gaseous Ni(Me-amd)2, Me-amd: N,N'-dimethylacetamidinate; PBE0-D3(BJ); bond length between the central Ni atom and the ligand N atom: 1.902 Å; IAO partial charge of the central Ni atom: 0.88 e; Bader atomic charge at the Ni centre: 0.95 e
gaseous Ni(dmap)2, dmap: 1-dimethylamino-2-propoxide; PBE0-D3(BJ) (remark: a ground state's spin is unsure); bond length between the central Ni atom and the ligand N atom: 1.952 Å; bond length between the central Ni atom and the ligand O atom: 1.834 Å; IAO partial charge of the central Ni atom: 0.96 e; Bader atomic charge at the Ni centre: 1.00 e